DFT results

cubic In2O3, N_i, charge +2, spin 1/2, about C1 symmetry, nucleus: In with 6 O at 2.09 to 2.27 Å, 2.6 Å from the atom with the most spin by hybrid DFT (HSE06) (remark: the isotropic part lacks core polarization) → ¹¹⁵In HFC tensor principal value closest to zero 83.0 MHz, intermediate-magnitude principal value of the ¹¹⁵In hyperfine tensor 84.7 MHz, A(¹¹⁵In) principal value (largest in magnitude) 93.7 MHz